{"compound": "Ga8P4As3Sb", "space_group": "P3m1", "system": "uniaxial strain ∥ [11-20]: -1%", "method": "DFT-r2SCAN", "energy relative to the unstrained cell [meV/atom]": 0.962, "uniaxial stress, positive in tension [GPa]": -1.295}
{"compound": "Cu2HgTiS4", "space_group": "I-42m", "system": "uniaxial strain ∥ [100]: +1.5%", "method": "WC", "energy relative to the unstrained cell [meV/atom]": 0.497, "uniaxial stress, positive in tension [GPa]": 0.527}
{"compound": "Sr2Cu2O5", "space_group": "Pbam", "system": "uniaxial strain ∥ [100]: -2.4%", "method": "DFT-HSE06", "energy relative to the unstrained cell [meV/atom]": 3.018, "uniaxial stress, positive in tension [GPa]": -3.317}
{"compound": "GeSiCSn", "space_group": "I212121", "system": "uniaxial strain ∥ [010]: -1%", "method": "DFT-PBEsol", "energy relative to the unstrained cell [meV/atom]": 0.780, "uniaxial stress, positive in tension [GPa]": -1.358}
{"compound": "Ba2MgAgAl4", "space_group": "C2/m", "system": "+1.6% uniaxial strain along [010]", "method": "PET-OMat-S (machine-learned potential)", "energy relative to the unstrained cell [meV/atom]": 1.064, "uniaxial stress, positive in tension [GPa]": 0.763}
{"compound": "ferroelectric LiTaO3", "space_group": "R3c", "system": "+2.25% shear strain between [0001] and [11-20]", "method": "DFT-r2SCAN", "energy relative to the unstrained cell [meV/atom]": 1.580, "shear stress [GPa]": 2.218}
{"compound": "InMn2Rh3", "space_group": "P4/mmm", "system": "uniaxial strain ∥ [001]: +0.8%", "method": "MACE-MPA-0 (machine-learned potential)", "energy relative to the unstrained cell [meV/atom]": 0.338, "uniaxial stress, positive in tension [GPa]": 0.878}
{"compound": "NaZn4As3", "space_group": "R-3m", "system": "+1.6% strain along the [11-20] axis, no transverse cell relaxation", "method": "DFT-r2SCAN", "energy relative to the unstrained cell [meV/atom]": 1.778, "uniaxial stress, positive in tension [GPa]": 1.924}